First-principles data

HSE run on Ti6Si2C in P-62m, hexagonal finished: mean atomic volume = 13.9 Å³/atom
r²SCAN run on In4AlAs4Sb in R3m, rhombohedral finished: mean atomic volume = 28.7 Å³/atom
HSE run on CaYRh2 in Cmmm, orthorhombic finished: mean atomic volume = 19.9 Å³/atom
AM05 run on CaAuZn2Ge in I4mm, tetragonal finished: mean atomic volume = 18.9 Å³/atom